| Compound | Space group | Method | Result |
|---|---|---|---|
| Y4AuCu2Zn | R-3m | PET-OMAD-S (machine-learned potential) | lowest optical phonon at the zone centre (negative if imaginary) 54.09 cm⁻¹ |
| tetragonal TaRu3Ge2 | P4/mmm | PET-OMAD-S (machine-learned potential) | lowest optical phonon at the zone centre (negative if imaginary) 73.78 cm⁻¹ |
| monoclinic Ti3V2N4 | C2/m | PBEsol | lowest optical phonon at the zone centre (negative if imaginary) 191.0 cm⁻¹ |
| orthorhombic HfIn2 | Cmmm | PET-OMat-S (machine-learned potential) | lowest optical phonon at the zone centre (negative if imaginary) 83.14 cm⁻¹ |
| In4GaAs3Sb2 | Cm | PBEsol | lowest optical phonon at the zone centre (negative if imaginary) 35.34 cm⁻¹ |
| tetragonal Fe3CoNi | P4mm | SevenNet-0 (machine-learned potential) | lowest optical phonon at the zone centre (negative if imaginary) 52.16 cm⁻¹ |
| tetragonal SrYGa4 | I-4m2 | MACE-MPA-0 (machine-learned potential) | lowest optical phonon at the zone centre (negative if imaginary) 55.79 cm⁻¹ |
| tetragonal LiAgSO4 | I-4 | PBEsol | lowest optical phonon at the zone centre (negative if imaginary) 85.28 cm⁻¹; mean electronic relative permittivity 2.670; long-wavelength refractive index (mean over directions) 1.634; birefringence (extraordinary less ordinary index) 0.018 |